Simulation summary

Crystal, Space group, Theory, Remark, "Electron mean free path at 295 K, as ρλ over the phonon-limited resistivity (along a) [nm]", "Electron mean free path at 295 K, as ρλ over the phonon-limited resistivity (along b) [nm]", "Electron mean free path at 295 K, as ρλ over the phonon-limited resistivity (along c) [nm]", Current-weighted electron mean free path at 295 K (along a) [nm], Current-weighted electron mean free path at 295 K (along b) [nm], Current-weighted electron mean free path at 295 K (along c) [nm]
LuSi, No. 63, PBEsol + Boltzmann transport, the same calculation in r2SCAN missed its lab check, 9.05, 9.99, 7.98, 9.12, 10.3, 8.68